Simulation summary

| Formula | Symmetry | Case | Functional | Remark | Result |
|---|---|---|---|---|---|
| hydroxylated monoclinic ZrO2(-111), with 4.5 bridging OH per nm² | - | reaction O-H* + Hf(OtBu)4 → O-Hf(OtBu)3* + tBuOH (Hf(OtBu)4 = tetrakis(tert-butoxo)hafnium), 1.33 nm² cell, gas at 10 Pa | transition-state theory on r2SCAN+rVV10 | this method missed its lab check on sticking probabilities; includes a rearrangement of the surface | Arrhenius activation energy of the reaction from the adsorbed state (250 °C) 0.42 eV; log10 of the prefactor of the reaction from the adsorbed state in s⁻¹ (250 °C) 13.5; log10 of the rate constant of the reaction from the adsorbed state in s⁻¹ (250 °C) 9.5 |
| layered h-AlN (constrained flat) with 6.25 cat.% Be and charge-compensating nitrogen vacancies (2.08% of N sites) | - | 0 GPa, Al<sub>45</sub>Be<sub>3</sub>N<sub>47</sub> quasirandom supercell, single configuration | HSE06 on r2SCAN+rVV10 geometries | not checked against measurements | energy relative to the wurtzite phase 183.3 meV per formula unit |
| BN | F-43m | vanadium atom occupying a B lattice site, most favourable atomic arrangement for each defect charge | HSE | not checked against measurements | transition level above valence band (+1/0) 1.92 eV; pressure coefficient of the transition level's height above the valence band (+1/0) 5 meV/GPa; pressure coefficient of the transition level's depth below the conduction band (+1/0) -1 meV/GPa |
| formation of NH<sub>3</sub> and Zr(OH)<sub>4</sub> from H<sub>2</sub>O and Zr(OH)<sub>3</sub>(NH<sub>2</sub>) in aqueous solution | - | non-ionized species at 1 mol·L⁻¹ in pure water, solvent not modeled explicitly | DLPNO-CCSD(T)/CBS//B3LYP-D4 plus ωB97M-V/SMD solvation | checked against only a few measurements | Gibbs energy of reaction at 25 °C -44.3 kJ/mol |
| Zn_Ga point defect in suspended monolayer GaS | - | - | r2SCAN+rVV10 | such values missed their lab check | transition level above valence band (+1/0) 0.30 eV; transition level below conduction band (+1/0) 2.50 eV; transition level relative to the vacuum level (+1/0) -6.19 eV; transition level above valence band (0/-1) 1.00 eV; transition level below conduction band (0/-1) 1.81 eV; transition level relative to the vacuum level (0/-1) -5.49 eV |
| Ti<sub>3</sub>Pt<sub>5</sub> | Ibam | DFT-r2SCAN optimised structure, a<sub>0</sub> < c<sub>0</sub> < b<sub>0</sub> | HSE06 + Boltzmann transport with a constant mean free path | the same calculation in r2SCAN missed its lab check | ordinary weak-field Hall coefficient at 295 K (negative if electron-like) (field along a) 0.028 ×10⁻¹⁰ m³/C; ordinary weak-field Hall coefficient at 295 K (negative if electron-like) (field along b) 1.54 ×10⁻¹⁰ m³/C; ordinary weak-field Hall coefficient at 295 K (negative if electron-like) (field along c) 5.12 ×10⁻¹⁰ m³/C; ordinary weak-field Hall coefficient at 295 K (negative if electron-like) (averaged over directions) 2.23 ×10⁻¹⁰ m³/C |
| P segregant at the N-terminated Cu(111)/TiN(111) coincidence interface | - | interfacial solute density of one atom per 0.66 nm², 4:3 surface cells in coincidence at 30°, TiN side strained by -2.4% and -2.4% | GGA-PBEsol | not checked against measurements; an idealized interface, with no sites tried inside the TiN | segregation energy from a substitutional site in bulk Cu (negative if bound) (most stable site) -0.35 eV |
| wurtzite AlN | P63mc | Y on Al's site next to a vacancy of Al, net spin 2 μB at charge +1 and 3 μB at charge 0, in a metastable form at charge 0 | r²SCAN | the same atoms are lower as another defect; a lower electronic state was found; such energies were too low in their lab check | vertical emission energy if radiative (electron capture at charge +1) 1.06 eV; vertical photoionization energy (electron release from charge 0) 3.39 eV; vertical emission energy if radiative (hole capture at charge 0) 1.51 eV; vertical photoionization energy (hole release from charge +1) 3.84 eV |
| suspended 6-cation-layer-thick TiO<sub>2</sub> membrane cut parallel to the (112) plane of anatase (I41/amd) | - | with 1 adsorbed H<sub>2</sub>O per face in a 29 Å² surface unit cell | one-shot HSE06 on r2SCAN+rVV10 orbitals and geometries | not checked against measurements; these methods wrongly put other TiO2 phases below rutile | energy relative to the bulk rutile (P42/mnm) phase and free H2O at 0 K -4.7 meV per cation; energy of the crystal that it was cut from relative to the bulk rutile (P42/mnm) phase -90.5 meV per cation |
| a shorted capacitor of polar (Pca21) Hf0.5Zr0.5O2 (001) between Ir(110) electrodes | - | 8 cation planes thick, ordered alloy, fcc Ir strained to fit the film, abrupt single-domain model, polarization counted from cubic fluorite, polarized from bottom to top, with one O moved from the film's outermost layer into the electrode at the bottom interface, one per 79 Å², neutral cell, planes counted from the interface that the polarization points away from | r2SCAN+rVV10 | not checked against measurements | mean cation Bader charge in cation plane 7 2.67 e; mean cation Bader charge in cation plane 8 2.44 e |
| thermal (plasma-free) ALD of Mo on Mo(110), MoOF<sub>4</sub> + HCHO chemistry | - | doses: 10 Pa for 2 s then 100 Pa for 10 s, with 5 s purges | a mean-field microkinetic model on rev-vdW-DF2 (worse than guessing on published processes) | this model missed its lab check; saturation is unsure, as dense layers rebuild the surface; no growth of Mo, with solid C favoured; that may be false, as this functional puts deposition too far uphill | net Mo growth per cycle (100 °C) 0.00 atoms/nm²; net Mo growth per cycle (200 °C) 0.00 atoms/nm²; net Mo growth per cycle (300 °C) 0.00 atoms/nm² |
| the reaction Ta((CH3)3CN)(N(CH3)2)(NH2)* → Ta((CH3)3CN)(NH2)* + N(CH3)2* on N-terminated ε-TaN(10-11) | - | - | RPBE//rev-vdW-DF2 | - | activation barrier from the adsorbed reactant 1.08 eV |
| the gas-phase dissociative electron attachment e⁻ + HOF → OF + H⁻ | - | - | B2GP-PLYP-D3(BJ)//ωB97X-D3(BJ) | not checked against measurements | thermochemical threshold energy at 0 K 3.58 eV |
| amorphous Al<sub>2</sub>O<sub>3</sub> with 7.2×10¹⁴ OH/cm² | - | MoO2Cl2 adsorbed on a full inhibitor layer of chlorotrimethylsilane (bound by SiMe3Cl + H* → SiC3H9* + HCl; 2.7 per nm²), in-plane cell area 1.11 nm² | transition-state theory on ωB97M-V//r2SCAN+rVV10 | not checked against measurements; one patch of a glass that a learned potential made; the slab has a lower form; with estimated vibrations | log10 of the rate constant of molecular desorption in s⁻¹ (250 °C) 12.3 |
| cubic BP | - | Si<sub>i</sub> | HSE | a lower state may be missing; this method missed its lab check | highest stable charge 2 e; lowest stable charge 0.00 e |
| inward diffusion of N at the stepped Ir(211) surface | - | 1.4 N atoms/nm², from its most stable site up to 2.15 Å deep to that 2.15 to 4.3 Å deep | RPBE + harmonic transition-state theory on rescaled rev-vdW-DF2 geometries and vibrations | - | log10 of the rate constant in s⁻¹ (200 °C) -15.7; log10 of the rate constant in s⁻¹ (300 °C) -10.7; log10 of the rate constant in s⁻¹ (400 °C) -7.2 |